HSE06 hybrid DFT predicts that a defect pair of a native C interstitial and a vanadium dopant on a Si site in 4H-SiC (4H polytype, charge +1, spin 1, on the quasi-cubic site of Si, about C3v symmetry, nucleus: C with 4 Si at 1.85 to 1.89 Å, 3.89 Å from the atom with the most spin, mean of 6 alike) (remark: the ground state is unsure) has a carbon-13 contact hyperfine coupling of 3.66 MHz, a dipolar ¹³C hyperfine coupling constant T (A∥ = a_iso + 2T) of 0.76 MHz, a Voronoi spin population of the atom of 0.011 electrons, a Ns↑ − Ns↓ in the atom's PAW sphere of 0.001 electrons and a Np↑ − Np↓ in the atom's PAW sphere of 0.006 electrons. HSE06 hybrid DFT predicts that substitutional Ag (AgC) in cubic diamond (C) (charge +2, spin 1/2, about C3v symmetry, nucleus: C with 4 C at 1.52 to 1.55 Å, 2.25 Å from the atom with the most spin, mean of 3 alike) has a carbon-13 contact hyperfine coupling of 35.7 MHz, a dipolar ¹³C hyperfine coupling constant T (A∥ = a_iso + 2T) of 5.38 MHz, a Voronoi spin population of the atom of 0.041 electrons, a Ns↑ − Ns↓ in the atom's PAW sphere of 0.005 electrons and a Np↑ − Np↓ in the atom's PAW sphere of 0.025 electrons.